Computed values

Ca3Rh2Ge2 (#57) by r²SCAN -> Ca-3d N(E_F) per eV per Ca atom 0.16, Rh-4d N(E_F) per eV per Rh atom 0.39, Ge-4s N(E_F) per eV per Ge atom 0.014, Ge-4p N(E_F) per eV per Ge atom 0.45
Sn3Te2S (#71) by r2SCAN+rVV10 -> Sn-5s N(E_F) per eV per Sn atom 0.003, Sn-5p N(E_F) per eV per Sn atom 0.018, Te-5s N(E_F) per eV per Te atom 0.003, Te-5p N(E_F) per eV per Te atom 0.006, S-3p N(E_F) per eV per S atom 0.004
TaNiP (Pnma) by r²SCAN -> Ta-5d N(E_F) per eV per Ta atom 0.20, Ni-3d N(E_F) per eV per Ni atom 0.13, P-3p N(E_F) per eV per P atom 0.043
PuBrCl (#156) by r2SCAN+rVV10 -> Pu-6d N(E_F) per eV per Pu atom 0.026, Pu-5f N(E_F) per eV per Pu atom 1.30, Br-4p N(E_F) per eV per Br atom 0.024, Cl-3p N(E_F) per eV per Cl atom 0.021
Hf3V8In (#160) by r²SCAN -> Hf-5d N(E_F) per eV per Hf atom 0.82, V-3d N(E_F) per eV per V atom 0.91, In-5s N(E_F) per eV per In atom 0.017, In-5p N(E_F) per eV per In atom 0.17
Zr5Ga (Cmmm) by r²SCAN -> Zr-4d N(E_F) per eV per Zr atom 1.17, Ga-4s N(E_F) per eV per Ga atom 0.018, Ga-4p N(E_F) per eV per Ga atom 0.25
Sn4Sb2TeSe (#42) by r2SCAN+rVV10 -> Se-4p N(E_F) per eV per Se atom 0.18
V2RuRh3 (#10) by r²SCAN -> V-3d N(E_F) per eV per V atom 1.04, Ru-4d N(E_F) per eV per Ru atom 0.81, Rh-4d N(E_F) per eV per Rh atom 0.43
Sm4Pd10In21 (#12) by r²SCAN -> Sm-5d N(E_F) per eV per Sm atom 0.59, Pd-4d N(E_F) per eV per Pd atom 0.17, In-5s N(E_F) per eV per In atom 0.051, In-5p N(E_F) per eV per In atom 0.25
MnPd2Sn4 (#166) by r²SCAN -> Mn-3d N(E_F) per eV per Mn atom 0.31, Pd-4d N(E_F) per eV per Pd atom 0.18, Sn-5s N(E_F) per eV per Sn atom 0.087, Sn-5p N(E_F) per eV per Sn atom 0.32
Sc3AgC (Pm-3m) by r²SCAN -> Sc-3d N(E_F) per eV per Sc atom 0.69, Ag-4d N(E_F) per eV per Ag atom 0.068, C-2p N(E_F) per eV per C atom 0.070
Rh3PdPt12 (#123) by r²SCAN -> Rh-4d N(E_F) per eV per Rh atom 1.65, Pd-4d N(E_F) per eV per Pd atom 0.91, Pt-5d N(E_F) per eV per Pt atom 1.13
Cu3Ag (C2/m) by r²SCAN -> Cu-3d N(E_F) per eV per Cu atom 0.089, Ag-4d N(E_F) per eV per Ag atom 0.044
Y2Al2Ge2C (#139) by r²SCAN -> Y-4d N(E_F) per eV per Y atom 0.17, Al-3p N(E_F) per eV per Al atom 0.018, Ge-4s N(E_F) per eV per Ge atom 0.004, Ge-4p N(E_F) per eV per Ge atom 0.13, C-2p N(E_F) per eV per C atom 0.071
Mg4Ag2Ga (R-3m) by r²SCAN -> Ag-4d N(E_F) per eV per Ag atom 0.026, Ga-4s N(E_F) per eV per Ga atom 0.10, Ga-4p N(E_F) per eV per Ga atom 0.47
Zr2MnRu (Fm-3m) by r²SCAN -> Zr-4d N(E_F) per eV per Zr atom 0.78, Mn-3d N(E_F) per eV per Mn atom 1.23, Ru-4d N(E_F) per eV per Ru atom 0.41
Ti2CuAl (#123) by r²SCAN -> Ti-3d N(E_F) per eV per Ti atom 0.83, Cu-3d N(E_F) per eV per Cu atom 0.13, Al-3p N(E_F) per eV per Al atom 0.14
rhombohedral trinickel disulphide by r²SCAN -> Ni-3d N(E_F) per eV per Ni atom 0.48, S-3p N(E_F) per eV per S atom 0.21
CuTiVS4 (#51) by r²SCAN -> Cu-3d N(E_F) per eV per Cu atom 0.14, Ti-3d N(E_F) per eV per Ti atom 0.26, V-3d N(E_F) per eV per V atom 0.85, S-3p N(E_F) per eV per S atom 0.13
La4Al3Sn (#25) by r²SCAN -> La-5d N(E_F) per eV per La atom 0.79, La-4f N(E_F) per eV per La atom 0.057, Al-3p N(E_F) per eV per Al atom 0.39, Sn-5s N(E_F) per eV per Sn atom 0.009, Sn-5p N(E_F) per eV per Sn atom 0.14
ScPd6Zn5 (#65) by r²SCAN -> Sc-3d N(E_F) per eV per Sc atom 0.59, Pd-4d N(E_F) per eV per Pd atom 0.11, Zn-3d N(E_F) per eV per Zn atom 0.007
BaZr3N4 (P63/mmc) by r²SCAN -> Ba-5d N(E_F) per eV per Ba atom 0.34, Zr-4d N(E_F) per eV per Zr atom 0.39, N-2p N(E_F) per eV per N atom 0.081
Sc5Co2 (#15) by r²SCAN -> Sc-3d N(E_F) per eV per Sc atom 1.09, Co-3d N(E_F) per eV per Co atom 0.41
Ca3AgGa (#63) by r²SCAN -> Ca-3d N(E_F) per eV per Ca atom 0.52, Ag-4d N(E_F) per eV per Ag atom 0.060, Ga-4s N(E_F) per eV per Ga atom 0.018, Ga-4p N(E_F) per eV per Ga atom 0.88
SrPdZn4 (#51) by r²SCAN -> Sr-4d N(E_F) per eV per Sr atom 0.66, Pd-4d N(E_F) per eV per Pd atom 0.15, Zn-3d N(E_F) per eV per Zn atom 0.007
Ti3Rh2IrGa3 (#189) by r²SCAN -> Ti-3d N(E_F) per eV per Ti atom 0.51, Rh-4d N(E_F) per eV per Rh atom 0.15, Ir-5d N(E_F) per eV per Ir atom 0.10, Ga-4s N(E_F) per eV per Ga atom 0.009, Ga-4p N(E_F) per eV per Ga atom 0.094
Sr3Ga2GeSi (#44) by r²SCAN -> Sr-4d N(E_F) per eV per Sr atom 0.34, Ga-4s N(E_F) per eV per Ga atom 0.038, Ga-4p N(E_F) per eV per Ga atom 0.20, Ge-4s N(E_F) per eV per Ge atom 0.002, Ge-4p N(E_F) per eV per Ge atom 0.14, Si-3p N(E_F) per eV per Si atom 0.14
Mg3ZrRh4 (#166) by r²SCAN -> Zr-4d N(E_F) per eV per Zr atom 0.32, Rh-4d N(E_F) per eV per Rh atom 0.45
Ba2Rh2Sn (#15) by r²SCAN -> Ba-5d N(E_F) per eV per Ba atom 0.34, Rh-4d N(E_F) per eV per Rh atom 0.58, Sn-5s N(E_F) per eV per Sn atom 0.049, Sn-5p N(E_F) per eV per Sn atom 0.65
Ca4Ga2Sn5 (#10) by r²SCAN -> Ca-3d N(E_F) per eV per Ca atom 0.22, Ga-4s N(E_F) per eV per Ga atom 0.021, Ga-4p N(E_F) per eV per Ga atom 0.20, Sn-5s N(E_F) per eV per Sn atom 0.042, Sn-5p N(E_F) per eV per Sn atom 0.27
Co3Zn10 (#42) by r²SCAN -> Co-3d N(E_F) per eV per Co atom 0.81, Zn-3d N(E_F) per eV per Zn atom 0.006
titanium(III) nitride (#194) by r²SCAN -> Ti-3d N(E_F) per eV per Ti atom 0.86, N-2p N(E_F) per eV per N atom 0.065